Within LDA, ZrO2 with the monoclinic P21/c structure, Be acceptors on 9.38% of the cation sublattice, O-site vacancies (4.69%) providing charge compensation (fully relaxed Zr29Be3O61 supercell, one special quasi-random structure) is found to have a one third of the trace of the static dielectric tensor at fixed strain of 17.8, a lowest principal clamped static permittivity ε^S of 15.6, a middle principal static relative permittivity at fixed strain of 18.5 and an ε_max^S (static, largest principal value) of 19.3.